Relaxed structures from a DFT study of interstitial Ti at the perfect screw dislocation in Ge (Fd-3m)

They can include metastable forms and reference structures, such as a clean host or a free molecule. Learned potentials proposed many of the starting structures, and made any amorphous part.

The defect in the dipole's cell (Ge576Ti, charge +1), relaxed in r2SCAN:
577
Lattice="21.2816 -19.7002 2.0054 20.7081 19.7002 -2.014 0 0 16.0607" pbc="T T T"
Ge 30.168 10.265 -0.957
Ge 13.858 9.394 -0.819
Ge 27.82 7.062 -0.722
Ge 27.828 9.505 -0.739
Ge 16.183 10.211 -0.648
Ge 23.174 10.285 -0.569
Ge 16.184 12.666 -0.648
Ge 25.484 13.587 -0.604
Ge 18.55 6.152 -0.517
Ge 25.516 6.201 -0.535
Ge 20.868 6.986 -0.487
Ge 20.853 9.448 -0.544
Ge 23.162 12.749 -0.524
Ge 18.496 13.512 -0.513
Ge 18.586 3.69 -0.354
Ge 25.531 3.742 -0.38
Ge 18.478 15.971 -0.376
Ge 23.224 2.895 -0.3
Ge 20.785 16.822 -0.328
Ge 14.189 -0.471 0.045
Ge 27.827 -0.397 0.042
Ge 16.448 0.382 -0.041
Ge 23.253 0.437 -0.047
Ge 40.851 0.412 0.009
Ge 20.73 19.276 -0.04
Ge 34.001 0.387 0.054
Ge 5.839 0.466 0.09
Ge 25.734 -3.668 0.386
Ge 14.112 -2.935 0.377
Ge 5.717 2.915 0.381
Ge 28.05 -2.829 0.515
Ge 29.976 0.631 0.481
Ge 36.093 3.654 0.47
Ge 8.048 3.667 0.626
Ge 11.833 -3.872 0.677
Ge 33.776 2.81 0.672
Ge 8.044 6.145 0.719
Ge 30.462 -6.971 0.812
Ge 11.823 -6.292 0.767
Ge 31.343 7.002 0.972
Ge 10.355 9.41 0.963
Ge 31.354 9.455 1.008
Ge 9.468 -6.977 1.11
Ge 32.797 -6.209 1.111
Ge 32.823 -3.754 1.135
Ge 10.358 6.946 1.062
Ge 12.696 10.168 1.166
Ge 15.046 6.115 1.349
Ge 28.987 6.305 1.269
Ge 26.67 10.303 1.316
Ge 7.061 -2.783 1.449
Ge 12.75 2.803 1.39
Ge 28.98 3.888 1.377
Ge 17.354 9.412 1.393
Ge 24.345 9.476 1.432
Ge 26.668 12.768 1.363
Ge 15.023 13.434 1.358
Ge 35.136 -2.938 1.484
Ge 15.068 3.651 1.525
Ge 22.038 6.174 1.539
Ge 17.365 6.951 1.464
Ge 24.355 7.014 1.481
Ge 19.674 10.246 1.461
Ge 19.661 12.706 1.499
Ge 21.977 13.544 1.508
Ge 4.743 -3.644 1.565
Ge 26.708 2.921 1.63
Ge 10.753 -0.566 1.68
Ge 19.757 2.867 1.698
Ge 22.066 3.713 1.691
Ge 21.943 16.003 1.659
Ge 35.171 -0.501 1.93
Ge 17.53 -0.448 2.036
Ge 24.361 -0.397 2.011
Ge 2.3 0.434 2.001
Ge 12.971 0.375 1.961
Ge 19.827 0.41 1.989
Ge 37.432 0.382 2.025
Ge 26.619 0.452 1.96
Ge 6.969 -0.347 2.125
Ge 20.059 -16.834 2.304
Ge 22.359 -15.983 2.315
Ge 22.227 -3.699 2.293
Ge 17.589 -2.907 2.277
Ge 24.531 -2.848 2.329
Ge 22.328 -13.525 2.45
Ge 19.951 -6.999 2.442
Ge 22.264 -6.158 2.441
Ge 15.283 -3.751 2.388
Ge 37.288 2.826 2.405
Ge 4.545 3.733 2.395
Ge 17.668 -12.754 2.511
Ge 24.64 -12.688 2.513
Ge 24.633 -10.228 2.54
Ge 19.968 -9.458 2.495
Ge 15.298 -6.209 2.538
Ge 15.347 -13.585 2.626
Ge 17.651 -10.295 2.552
Ge 26.946 -6.932 2.589
Ge 29.287 -3.667 2.614
Ge 10.622 -2.891 2.624
Ge 26.948 -9.389 2.665
Ge 12.985 -9.489 2.775
Ge 12.985 -7.039 2.764
Ge 29.281 -6.138 2.755
Ge 9.198 3.004 2.76
Ge 32.561 3.659 2.799
Ge 32.551 6.123 2.888
Ge 30.015 0.662 2.991
Ge 33.989 -7.089 3.126
Ge 31.636 -2.962 3.105
Ge 9.099 0.595 3.052
Ge 11.545 6.112 3.144
Ge 30.182 10.252 3.081
Ge 8.299 -6.134 3.192
Ge 13.87 9.373 3.228
Ge 8.313 -3.657 3.3
Ge 30.201 3.053 3.307
Ge 11.55 3.642 3.303
Ge 13.874 6.917 3.322
Ge 27.845 7.031 3.341
Ge 27.841 9.488 3.304
Ge 16.185 10.213 3.39
Ge 16.178 12.673 3.407
Ge 25.478 13.578 3.409
Ge 36.319 -3.826 3.45
Ge 18.539 6.141 3.506
Ge 25.526 6.2 3.489
Ge 20.858 6.979 3.532
Ge 20.847 9.44 3.475
Ge 23.167 10.278 3.451
Ge 23.158 12.739 3.495
Ge 18.492 13.514 3.517
Ge 3.54 -2.842 3.636
Ge 16.257 2.829 3.604
Ge 25.553 3.74 3.636
Ge 38.6 -2.923 3.662
Ge 23.242 2.895 3.723
Ge 18.571 3.678 3.665
Ge 18.461 15.974 3.67
Ge 20.768 16.824 3.704
Ge 31.811 -0.64 3.925
Ge 27.939 -0.342 3.925
Ge 34.016 0.372 3.918
Ge 38.585 -0.468 3.99
Ge 3.374 -0.399 4.005
Ge 20.997 -0.418 4.025
Ge 16.305 0.379 3.991
Ge 23.28 0.439 4.008
Ge 40.869 0.393 4.023
Ge 20.686 19.274 4.033
Ge 13.986 -0.485 4.101
Ge 5.633 0.452 4.078
Ge 23.524 -16.813 4.297
Ge 18.756 -3.73 4.301
Ge 21.06 -2.877 4.27
Ge 18.885 -16.024 4.352
Ge 18.785 -6.19 4.445
Ge 25.736 -3.65 4.388
Ge 14.109 -2.936 4.395
Ge 5.71 2.916 4.4
Ge 18.843 -13.565 4.493
Ge 25.806 -13.511 4.524
Ge 21.157 -12.722 4.469
Ge 21.141 -10.261 4.504
Ge 23.458 -9.423 4.533
Ge 16.472 -7.028 4.532
Ge 23.445 -6.959 4.471
Ge 28.054 -2.798 4.485
Ge 36.094 3.626 4.481
Ge 16.481 -9.488 4.577
Ge 25.763 -6.12 4.552
Ge 14.172 -12.781 4.683
Ge 28.125 -12.698 4.683
Ge 14.166 -10.327 4.731
Ge 28.12 -10.244 4.686
Ge 11.775 -3.686 4.656
Ge 33.793 2.756 4.667
Ge 7.988 3.854 4.682
Ge 30.449 -7.012 4.822
Ge 11.779 -6.166 4.772
Ge 7.997 6.273 4.751
Ge 30.449 -9.467 4.918
Ge 31.391 6.891 4.997
Ge 10.354 9.422 4.982
Ge 31.372 9.378 5.026
Ge 9.467 -6.975 5.146
Ge 32.809 -6.338 5.098
Ge 32.82 -3.925 5.081
Ge 10.35 6.964 5.074
Ge 12.693 10.179 5.198
Ge 29.046 6.16 5.301
Ge 26.659 10.308 5.331
Ge 35.125 -3.066 5.431
Ge 7.071 -2.817 5.431
Ge 12.76 2.763 5.443
Ge 29.076 3.692 5.433
Ge 15.044 6.1 5.386
Ge 17.354 9.412 5.423
Ge 24.342 9.469 5.448
Ge 26.655 12.767 5.383
Ge 14.993 13.485 5.398
Ge 17.363 6.946 5.491
Ge 24.35 7.007 5.496
Ge 19.676 10.245 5.481
Ge 19.667 12.706 5.519
Ge 21.985 13.55 5.525
Ge 4.752 -3.661 5.574
Ge 26.741 2.913 5.647
Ge 15.075 3.63 5.559
Ge 22.034 6.171 5.553
Ge 35.223 -0.636 5.732
Ge 9.069 0.552 5.695
Ge 19.754 2.862 5.71
Ge 22.063 3.711 5.701
Ge 21.957 16.012 5.673
Ge 17.539 -0.453 6.004
Ge 6.855 -0.388 5.991
Ge 24.505 -0.39 6.019
Ge 37.424 0.337 6.047
Ge 19.825 0.405 5.981
Ge 26.823 0.463 5.957
Ge 12.848 0.328 6.13
Ge 2.28 0.429 6.082
Ge 20.048 -16.853 6.325
Ge 22.351 -16.003 6.33
Ge 22.237 -3.693 6.306
Ge 17.584 -2.911 6.285
Ge 24.546 -2.844 6.342
Ge 15.279 -3.761 6.408
Ge 31.558 -0.756 6.377
Ge 37.258 2.788 6.431
Ge 4.537 3.733 6.41
Ge 22.324 -13.543 6.465
Ge 17.661 -12.765 6.527
Ge 24.637 -12.706 6.529
Ge 19.966 -9.461 6.514
Ge 19.954 -6.999 6.461
Ge 15.297 -6.221 6.545
Ge 22.268 -6.155 6.457
Ge 15.345 -13.609 6.647
Ge 17.649 -10.302 6.569
Ge 24.621 -10.249 6.554
Ge 26.922 -6.984 6.593
Ge 29.213 -3.731 6.585
Ge 9.2 2.879 6.629
Ge 26.943 -9.443 6.672
Ge 12.975 -7.04 6.728
Ge 12.98 -9.502 6.758
Ge 29.24 -6.186 6.757
Ge 10.623 -3.02 6.788
Ge 32.644 3.444 6.929
Ge 32.578 5.982 6.937
Ge 31.567 -3.121 6.977
Ge 10.721 -0.61 7.069
Ge 30.175 10.243 7.066
Ge 33.977 -7.082 7.164
Ge 8.275 -6.127 7.212
Ge 11.526 6.118 7.154
Ge 8.273 -3.657 7.346
Ge 11.511 3.643 7.288
Ge 13.86 6.924 7.343
Ge 27.847 7.012 7.31
Ge 13.859 9.389 7.257
Ge 27.842 9.468 7.293
Ge 30.269 2.792 7.403
Ge 16.175 10.232 7.409
Ge 16.168 12.7 7.423
Ge 25.485 13.591 7.432
Ge 36.239 -3.756 7.516
Ge 33.639 -0.277 7.526
Ge 18.551 6.145 7.525
Ge 25.529 6.186 7.494
Ge 20.867 6.984 7.549
Ge 20.855 9.445 7.493
Ge 23.173 10.284 7.467
Ge 23.165 12.747 7.512
Ge 18.49 13.522 7.527
Ge 3.562 -2.839 7.642
Ge 16.281 2.828 7.632
Ge 25.553 3.724 7.642
Ge 38.547 -2.902 7.693
Ge 23.241 2.887 7.727
Ge 18.585 3.685 7.683
Ge 18.46 15.981 7.665
Ge 20.77 16.827 7.708
Ge 3.521 -0.392 8.026
Ge 20.997 -0.422 8.023
Ge 27.92 -0.419 8.046
Ge 16.445 0.381 7.996
Ge 23.307 0.428 7.988
Ge 30.211 0.375 8.022
Ge 20.699 19.283 7.991
Ge 14.187 -0.473 8.079
Ge 38.439 -0.456 8.103
Ge 40.749 0.388 8.065
Ge 5.839 0.472 8.126
Ge 23.511 -16.812 8.327
Ge 18.755 -3.728 8.314
Ge 21.064 -2.88 8.284
Ge 18.857 -16.046 8.373
Ge 25.72 -3.684 8.396
Ge 14.111 -2.938 8.41
Ge 5.718 2.922 8.412
Ge 18.833 -13.583 8.509
Ge 25.806 -13.509 8.549
Ge 21.146 -12.735 8.481
Ge 21.136 -10.274 8.519
Ge 23.451 -9.433 8.547
Ge 16.461 -7.037 8.549
Ge 23.438 -6.973 8.487
Ge 18.777 -6.191 8.459
Ge 28.03 -2.857 8.502
Ge 36.062 3.591 8.523
Ge 16.471 -9.5 8.594
Ge 25.754 -6.143 8.56
Ge 14.158 -12.797 8.7
Ge 14.144 -10.323 8.742
Ge 28.115 -10.224 8.732
Ge 11.832 -3.876 8.709
Ge 8.049 3.677 8.658
Ge 28.118 -12.674 8.751
Ge 30.437 -6.985 8.834
Ge 11.822 -6.297 8.797
Ge 8.047 6.159 8.752
Ge 30.447 -9.445 8.937
Ge 33.826 2.498 8.888
Ge 32.793 -3.804 9.047
Ge 31.367 6.935 8.963
Ge 10.356 9.442 8.996
Ge 31.36 9.407 9.015
Ge 9.471 -6.993 9.137
Ge 32.774 -6.238 9.093
Ge 10.361 6.971 9.096
Ge 12.684 10.248 9.212
Ge 34.97 -2.634 9.32
Ge 29.026 6.199 9.283
Ge 26.676 10.291 9.336
Ge 12.752 2.804 9.423
Ge 29.034 3.751 9.362
Ge 15.048 6.116 9.395
Ge 17.355 9.419 9.43
Ge 26.672 12.76 9.388
Ge 14.967 13.624 9.359
Ge 7.064 -2.775 9.478
Ge 17.365 6.955 9.5
Ge 24.36 7.005 9.504
Ge 24.35 9.468 9.459
Ge 19.675 10.25 9.493
Ge 19.662 12.71 9.528
Ge 21.978 13.548 9.537
Ge 4.749 -3.64 9.598
Ge 15.069 3.652 9.565
Ge 22.043 6.167 9.566
Ge 10.755 -0.566 9.711
Ge 19.764 2.858 9.726
Ge 26.732 2.899 9.653
Ge 22.072 3.705 9.714
Ge 21.947 16.007 9.681
Ti 34.428 -0.007 9.82
Ge 24.455 -0.403 10.043
Ge 31.712 -0.296 10.015
Ge 2.278 0.44 10.028
Ge 12.971 0.376 9.993
Ge 19.84 0.401 10.014
Ge 26.746 0.44 9.989
Ge 17.538 -0.454 10.063
Ge 37.061 0.32 10.111
Ge 6.978 -0.339 10.153
Ge 22.332 -15.995 10.349
Ge 22.24 -3.7 10.326
Ge 17.591 -2.914 10.308
Ge 20.024 -16.853 10.352
Ge 15.283 -3.758 10.418
Ge 24.552 -2.857 10.36
Ge 4.547 3.745 10.424
Ge 22.316 -13.534 10.483
Ge 17.653 -12.777 10.544
Ge 24.631 -12.692 10.545
Ge 19.963 -9.466 10.526
Ge 19.952 -7.004 10.473
Ge 22.267 -6.161 10.472
Ge 37.265 2.79 10.469
Ge 17.646 -10.313 10.583
Ge 24.629 -10.23 10.571
Ge 26.942 -6.926 10.614
Ge 15.296 -6.218 10.567
Ge 29.26 -3.643 10.592
Ge 15.337 -13.634 10.654
Ge 26.944 -9.384 10.693
Ge 10.623 -2.891 10.654
Ge 12.983 -9.508 10.798
Ge 12.983 -7.054 10.791
Ge 29.271 -6.113 10.776
Ge 31.554 -2.74 10.828
Ge 9.203 3.012 10.789
Ge 32.545 3.678 10.843
Ge 32.532 6.138 10.933
Ge 9.106 0.603 11.08
Ge 30.177 10.254 11.078
Ge 33.957 -6.98 11.161
Ge 8.298 -6.132 11.211
Ge 11.549 6.127 11.172
Ge 8.314 -3.656 11.324
Ge 11.554 3.654 11.332
Ge 27.857 6.998 11.337
Ge 13.859 9.421 11.255
Ge 27.847 9.464 11.314
Ge 36.194 -3.559 11.407
Ge 30.201 3.039 11.374
Ge 13.871 6.951 11.353
Ge 16.171 10.271 11.393
Ge 16.151 12.752 11.388
Ge 25.481 13.579 11.43
Ge 18.545 6.135 11.53
Ge 25.532 6.189 11.509
Ge 20.852 9.439 11.5
Ge 23.171 10.276 11.475
Ge 23.162 12.739 11.518
Ge 18.484 13.539 11.529
Ge 16.263 2.82 11.632
Ge 20.862 6.977 11.557
Ge 38.552 -2.862 11.672
Ge 3.543 -2.836 11.661
Ge 30.131 0.62 11.683
Ge 23.245 2.888 11.744
Ge 18.576 3.673 11.689
Ge 25.554 3.728 11.65
Ge 18.453 16 11.658
Ge 20.767 16.835 11.715
Ge 3.381 -0.391 12.019
Ge 21.017 -0.423 12.043
Ge 38.506 -0.402 11.962
Ge 16.307 0.372 12.015
Ge 23.307 0.431 12.018
Ge 40.82 0.42 12.035
Ge 20.704 19.288 12.015
Ge 13.987 -0.489 12.128
Ge 27.925 -0.378 12.051
Ge 5.639 0.461 12.098
Ge 23.524 -16.805 12.325
Ge 18.762 -3.732 12.331
Ge 21.068 -2.88 12.301
Ge 33.871 0.551 12.273
Ge 18.854 -16.027 12.401
Ge 25.749 -3.655 12.43
Ge 14.109 -2.939 12.423
Ge 5.717 2.925 12.425
Ge 18.835 -13.568 12.529
Ge 21.15 -12.722 12.502
Ge 21.141 -10.261 12.535
Ge 23.449 -6.958 12.505
Ge 18.786 -6.192 12.474
Ge 28.077 -2.821 12.527
Ge 36.086 3.676 12.534
Ge 25.814 -13.495 12.553
Ge 16.477 -9.491 12.606
Ge 23.459 -9.42 12.565
Ge 16.472 -7.03 12.561
Ge 25.769 -6.119 12.587
Ge 14.163 -12.789 12.708
Ge 28.135 -12.669 12.714
Ge 28.137 -10.207 12.716
Ge 11.776 -3.689 12.684
Ge 7.995 3.867 12.708
Ge 14.163 -10.334 12.758
Ge 30.463 -6.927 12.844
Ge 11.778 -6.17 12.796
Ge 33.717 2.965 12.829
Ge 8.005 6.289 12.778
Ge 30.465 -9.402 12.948
Ge 32.764 -3.545 13.022
Ge 31.345 6.976 13.002
Ge 31.35 9.436 13.042
Ge 10.362 9.454 13.003
Ge 32.772 -6.059 13.083
Ge 10.358 6.988 13.098
Ge 9.464 -6.976 13.158
Ge 12.678 10.278 13.203
Ge 29.02 6.197 13.342
Ge 26.661 10.307 13.341
Ge 31.762 0.28 13.372
Ge 15.048 6.1 13.399
Ge 17.352 9.424 13.419
Ge 26.656 12.766 13.401
Ge 15 13.529 13.406
Ge 7.073 -2.816 13.456
Ge 35.102 -2.811 13.504
Ge 12.763 2.764 13.467
Ge 29.019 3.735 13.464
Ge 17.364 6.954 13.501
Ge 24.352 7.007 13.516
Ge 24.344 9.469 13.472
Ge 19.676 10.251 13.5
Ge 19.664 12.714 13.53
Ge 21.985 13.552 13.545
Ge 4.754 -3.66 13.596
Ge 15.079 3.63 13.581
Ge 22.036 6.171 13.577
Ge 9.07 0.555 13.719
Ge 19.756 2.861 13.735
Ge 26.706 2.922 13.684
Ge 22.064 3.711 13.724
Ge 21.955 16.014 13.686
Ge 17.539 -0.456 14.023
Ge 6.856 -0.387 14.014
Ge 19.824 0.404 13.994
Ge 26.766 0.469 14.014
Ge 24.468 -0.391 14.066
Ge 35.186 -0.385 14.062
Ge 2.295 0.438 14.089
Ge 37.459 0.415 14.078
Ge 12.85 0.328 14.155
Ge 22.244 -3.691 14.342
Ge 17.585 -2.911 14.312
Ge 20.062 -16.83 14.351
Ge 22.364 -15.987 14.36
Ge 15.28 -3.758 14.436
Ge 24.556 -2.843 14.382
Ge 4.55 3.739 14.438
Ge 22.335 -13.528 14.494
Ge 19.97 -9.452 14.544
Ge 19.957 -6.992 14.492
Ge 22.272 -6.151 14.49
Ge 37.295 2.85 14.461
Ge 17.665 -12.746 14.56
Ge 24.649 -12.687 14.559
Ge 17.652 -10.287 14.6
Ge 24.639 -10.227 14.585
Ge 26.953 -6.942 14.634
Ge 15.297 -6.216 14.573
Ge 15.342 -13.569 14.686
Ge 26.964 -9.409 14.706
Ge 29.267 -3.645 14.662
Ge 9.201 2.88 14.654
Ge 12.977 -9.492 14.784
Ge 12.976 -7.033 14.756
Ge 29.279 -6.12 14.801
Ge 10.623 -3.02 14.816
Ge 32.49 3.714 14.919
Ge 32.512 6.172 14.968
Ge 31.63 -2.977 15.115
Ge 10.721 -0.609 15.095
Ge 33.95 -6.942 15.152
Ge 8.277 -6.13 15.234
Ge 11.527 6.118 15.173
Ge 11.512 3.643 15.311
Ge 13.859 6.927 15.345
Ge 8.272 -3.659 15.371
Ge 36.273 -3.711 15.505
Ge 30.174 2.91 15.487
Ge 31.816 -0.586 15.613
Ge 38.588 -2.892 15.702
Ge 3.563 -2.841 15.664
Ge 16.282 2.828 15.656
Ge 3.521 -0.393 16.044
Ge 20.96 -0.419 16.049
Ge 38.582 -0.444 16.039
Ge 23.527 -16.804 16.35
Ge 18.752 -3.724 16.343
Ge 21.057 -2.876 16.312
Ge 18.89 -16.006 16.397
Ge 18.851 -13.551 16.538
Ge 21.163 -12.715 16.51
Ge 21.147 -10.257 16.548
Ge 23.447 -6.961 16.519
Ge 18.777 -6.185 16.489
Ge 25.815 -13.502 16.577
Ge 16.474 -9.484 16.624
Ge 23.463 -9.42 16.577
Ge 16.462 -7.024 16.579
Ge 25.765 -6.129 16.6
Ge 14.15 -12.757 16.737
Ge 28.126 -12.665 16.78
Ge 14.145 -10.292 16.775
Ge 28.127 -10.212 16.763
Ge 30.461 -9.437 16.969
